{"formula": "Li2MgCrRe2B6P12(001)", "sg": "Cmc21, no. 36", "case": "non-spin-polarized", "xc": "DFT (r2SCAN)", "remark": "may be polar", "surface energy γ [J m-2]": 1.03}
{"formula": "KMnFeO4", "sg": "P21/m, no. 11", "case": "temperature: 300", "xc": "r2SCAN+U", "four-phonon scattering fraction for heat-carrying modes at 300 K from the Boltzmann transport equation with r2SCAN+U [%]": 7.9, "Λ50 (r2SCAN+U phonon BTE, 300 K) [nm]": 15.9}
{"formula": "NbSeBr3", "sg": "P2/c, no. 13", "xc": "phonons at Γ and the response to a field (r2SCAN+rVV10)", "zero-frequency dielectric constant ε(0) given to AMSET": 7.3, "effective polar optical phonon energy [meV]": 20}
{"formula": "Sr4Bi3I", "sg": "Pm-3m, no. 221", "xc": "r2SCAN+rVV10", "V/N [Å3/atom]": 38.9}
{"formula": "BaCeN2", "sg": "P63/mmc, no. 194", "xc": "hybrid DFT (HSE06)", "calculated energy gap [eV]": 1.37}
{"formula": "rhombohedral BaTiO3", "xc": "DFT-PBEsol", "theoretical density [g/cc]": 6.10, "decomposition energy (negative if stable) [meV atom⁻¹]": -44, "measured": "BaTiO3 (P4mm): density = 6.08 g/cm³"}
{"formula": "Zr2NbB6", "sg": "P6/mmm", "xc": "DFT (r2SCAN)", "V/N [Å3/atom]": 9.9}
{"formula": "Ta2SiTe4", "sg": "P21/c", "xc": "r2SCAN+rVV10", "net magnetization [μ_B/atom]": 0.00}
{"formula": "HgHfV2O8", "sg": "P-1, no. 2", "xc": "r2SCAN+U", "formation energy from the elements [eV/atom]": -2.40}
{"formula": "Ba2HfTa2O6(BO3)2", "sg": "R-3, no. 148", "xc": "r2SCANh", "remark": "without LO-TO splitting", "ω_max(Γ) [cm⁻¹]": 1265}
{"formula": "WMoS4", "sg": "Pmmn", "xc": "HSE06+D3", "net magnetization [μ_B/atom]": 0.00}
{"formula": "Nb3B2", "sg": "P4/mbm", "xc": "DFT (r2SCAN)", "ρ(300 K) for 8 nm × 8 nm wire (r2SCAN, SOC-corrected where applicable) [μΩ-cm]": 18.8, "Drude relaxation time at 300 K (r2SCAN, with any spin-orbit correction) [fs]": 24.5, "phonon-limited resistivity at 77 K from the Ziman formula (r2SCAN, including any spin-orbit correction) [μΩ-cm]": 0.63, "ħω_p (r2SCAN, incl. any SOC correction) [eV]": 4.72, "r2SCAN phonon-limited temperature coefficient of resistivity α at 300 K with any correction for spin-orbit coupling [% per K]": 0.434, "resistivity anisotropy ρ_max/ρ_min (r2SCAN, with any spin-orbit correction)": 1.70}
{"formula": "ScTaN2", "sg": "P63/mmc, no. 194", "xc": "DFT (r2SCAN)", "theoretical density [g/cc]": 9.81, "decomposition energy (negative if stable) [meV atom⁻¹]": -76, "Fermi-level density of states [per eV per atom]": 0.01}
{"formula": "RbLuF4", "sg": "Cmcm, no. 63", "xc": "DFT (r2SCAN)", "high-frequency dielectric constant ε∞": 1.97, "wavenumber of the lowest optical phonon at the Γ point [cm⁻¹]": 25, "max. Gamma-point phonon frequency (incl. LO/TO splitting) [cm⁻¹]": 544}
{"formula": "Po2Te", "sg": "P-3m1", "xc": "DFT (r2SCAN)", "Fermi velocity (RMS average) [10⁵ m/s]": 11.67, "Drude plasma frequency for E ∥ a [eV]": 6.59, "plasma frequency ωp along b [eV]": 6.59, "plasma frequency ωp along c [eV]": 7.02}
{"formula": "CoPtO3", "sg": "R-3", "case": "element: O, hole: whole", "xc": "r2SCAN, with a whole hole", "O K-edge E0 (first inflection, FCH) [eV]": 530.5, "position of the lowest-energy peak in the oxygen K-edge X-ray absorption spectrum calculated with a full 1s core hole [eV]": 531.0, "σ_abs at the first O K-edge XAS peak (FCH) [Mb]": 1.844, "O K-edge XAS energy at maximum intensity, E_max (FCH) [eV]": 531.0}